With r2SCAN, we obtain for Li3BN2 in P42/mnm (at 15 GPa) a computed direct gap Eg,dir of 4.653 eV.